First-principles data

KScSe₂ (R3̄m, no. 166) by r²SCAN -> net spin moment 0.0 μ_B/atom
ZrSnO₃ (R3̄, no. 148) by the study of doping limits (r²SCAN+rVV10, against HSE06's band edges) -> p-type dopability limit above the valence band edge 0.51 eV
K₃Li₄Ba₄Zn₄InF₂₄ (P4̄3m, no. 215) by r²SCAN -> formation energy -3.2 eV/atom
Be₂Au₄O₅(OH)₃F₃ (P2₁/m, no. 11) by PBE0 -> net spin moment 0.0 μ_B/atom
ordered Hf₀.₅Zr₁.₅Se (P4mm, no. 99) by r²SCAN -> net spin moment 0.0 μ_B/atom
Si₆C₆H₇ (Cm, no. 8) by r²SCAN -> formation energy -0.2 eV/atom
LaP₃N₆ (Pa3̄, no. 205), (100) face by r²SCAN -> ionisation energy 6.2 eV
K₂Sr₈Te₉ (P2/m, no. 10) by vdW-DF-cx -> net spin moment 0.0 μ_B/atom
VFePt2 (P4/mmm) by r²SCAN -> formation energy -0.5 eV/atom
TiCoGa5 (P4/mbm) by r²SCAN -> formation energy -0.2 eV/atom
Sr₃Al₁₀Si₂ (C2/m, no. 12), (313̄) face by r²SCAN -> E_vac − EF 3.8 eV
(H₃O)Cd(HCl)Cl₂F (C2/m, no. 12) by r²SCAN+rVV10 -> elastic shear modulus 8 GPa, elastic modulus (E) 20 GPa
Cu₂VO₄ (I4₁/amd, no. 141), (001) face by r²SCAN -> surface energy 0.6 J m-2
BiNb₂O₆ (Pnma, no. 62), V_O⁰ by r²SCAN -> vacancy-induced Δμ_tot -7.31 μ_B
BiTh₃N₃ (C2/m, no. 12) by G0W0 with spin-orbit coupling -> theoretical band-gap energy 0.8 eV
SrAl₂C₂ (P3̄m1, no. 164) by HSEsol -> net spin moment 0.0 μ_B/atom
epsilon-Cu₁₅Si₄ by r²SCAN -> net spin moment 0.0 μ_B/atom
Rb₄GeO₃(O₂) (P1̄, no. 2) by HSE -> theoretical minimum vertical gap between the valence and conduction bands 3.98 eV, theoretical electronic band gap Eg with SOC included 3.95 eV, crystal density 3.93 g/cc, energy above the convex hull of competing phases 58 meV atom⁻¹
LiSr₄BiTe₃ (P4/nmm, no. 129) by r²SCAN+rVV10 -> theoretical band-gap energy 0.5 eV
Sc2GeSe4 (R-3m) by r²SCAN+rVV10 -> net spin moment 0.0 μ_B/atom
PbY₈Ta₃O₂₁ (C2, no. 5), (001) face by r²SCAN -> surface energy 1.2 J m-2
KZrNTe (P4/nmm) by r²SCAN -> formation energy -1.3 eV/atom
LiV₃O₄ (Pm3̄m, no. 221) by r²SCAN -> average volume per atom 9 Å³ per atom
Ti₂SiC MAX phase, (101̄2) face by r²SCAN -> surface energy 2.4 J m-2
Ta₂Nb₃C₄ (C2/m, no. 12), (101) face by r²SCAN -> E_vac − EF 3.8 eV
BaCd₁₈Zn₁₇Se₃₆ (I4̄, no. 82) by HSEsol -> average volume per atom 26 Å³ per atom
Rb₂HfTe₃ (C2/c, no. 15) by r²SCAN+rVV10 -> crystal density 4.98 g/cc, energy above the convex hull of competing phases 11 meV atom⁻¹, cohesion energy 3.81 eV/atom
In₂BiP (I4̄2d, no. 122), (001) face by r²SCAN+rVV10 -> surface energy 0.7 J m-2
Mg3GeTa6O20 (Cmm2) by HSE -> theoretical minimum vertical gap between the valence and conduction bands 4.38 eV, crystal density 7.69 g/cc, energy above the convex hull of competing phases 26 meV atom⁻¹
Ba₁₅LaAcSn₁₅O₄₈ (P1, no. 1) by B3LYP -> net spin moment 0.0 μ_B/atom
Ti₄S₅ (P6₃/mmc, no. 194) by r²SCAN+rVV10 -> average volume per atom 16 Å³ per atom
Tb₃Co₂Ge₃ (Cmcm, no. 63) by r²SCAN -> formation energy -0.7 eV/atom